First-principles data

Bi2TeO6(010) with a NaCl(100) overlayer / r2SCAN+rVV10 with HSE06 band edges / VBO (NaCl − Bi2TeO6) -0.790 eV / CBO (NaCl − Bi2TeO6) 2.93 eV
tetragonal MoO2(001) on CaO(100) / r2SCAN+rVV10 (remark: this method failed a lab check: work of separation) / ideal work of separation (W_sep) 1.52 J/m²
SrBi2O4(100) on NaScO2(10-14) / r2SCAN+rVV10 / ideal work of separation (W_sep) 0.364 J/m² / shortest interatomic distance across the interface 2.40 Å / interfacial dipole -0.211 eV
Fm-3m NbN(100) on Fm-3m MgO(100) / r2SCAN+rVV10 (remark: this method failed a lab check: work of separation) / ideal work of separation (W_sep) 0.650 J/m²
Pm-3m KMgF3(100) on Pnma PbBi2S4(001) / r2SCAN+rVV10 / ideal work of separation (W_sep) 0.361 J/m² / shortest interatomic distance across the interface 2.64 Å / interfacial dipole -0.416 eV
I4/mcm CuAl2(101) on Fm-3m MgO(100), fit 2 / r2SCAN+rVV10 (remark: this method failed a lab check: work of separation) / ideal work of separation (W_sep) 0.657 J/m²
bilayer Zr5P2Se4 / r2SCAN+rVV10 / interfacial normal stiffness 55.2 GPa/nm / shear stiffness 16.7 GPa/nm / interlayer gap between outermost atomic planes 3.01 Å
In0.4375Al0.5625P0.625Sb0.375/InP on InP(110) / HSE06 with spin–orbit coupling / VBO (In0.4375Al0.5625P0.625Sb0.375 − InP) 0.437 eV / calculated band gap of InP 1.38 eV
Li3PO4(101) on Zn2SnO4(001) [spinel (100)] / r2SCAN+rVV10 / ideal work of separation (W_sep) 1.23 J/m² / shortest interatomic distance across the interface 1.83 Å / interfacial dipole -0.916 eV
TiB2(0001) on ZrNi3(0001) / r2SCAN+rVV10 / ideal work of separation (W_sep) 5.55 J/m² / shortest interatomic distance across the interface 2.14 Å / ΔΦ (TiB2 relative to ZrNi3) 1.54 eV
PbF2(110) on cubic CdS(110) / r2SCAN+rVV10 / ideal work of separation (W_sep) 0.682 J/m² / shortest interatomic distance across the interface 2.23 Å / interfacial dipole -1.11 eV
Pd11MgP2 in P4/mmm, (1 0 0) surface / r2SCAN meta-GGA / specific surface energy 1.53 J/m²
In0.625Al0.25Ga0.125As/In0.0625Al0.9375As heterojunction, pseudomorphic on InP(001) / HSE06 with spin–orbit coupling / CBO (In0.0625Al0.9375As − In0.625Al0.25Ga0.125As) 0.474 eV / VBO (In0.625Al0.25Ga0.125As − In0.0625Al0.9375As) 0.262 eV / calculated band gap of In0.625Al0.25Ga0.125As 0.924 eV / calculated band gap of In0.0625Al0.9375As 1.66 eV
I4/mcm CoSn2(110) on Fm-3m HgF2(100) / r2SCAN+rVV10 / shortest interatomic distance across the interface 2.03 Å / interfacial dipole -2.63 eV
PtSTe/PtTeS bilayer / r2SCAN+rVV10 with HSE06 band edges (remark: unreliable, as it has next to no gap; this method failed a lab check: barrier for holes) / VBO (PtTeS − PtSTe) -0.961 eV
ScTi14Re5OsB18 in Amm2 / r2SCAN meta-GGA / mass density 8.13 g/cm³ / energy above the convex hull of competing phases 43 meV/atom / cohesive energy 6.73 eV atom⁻¹ / Fermi-level density of states 0.30 per eV per atom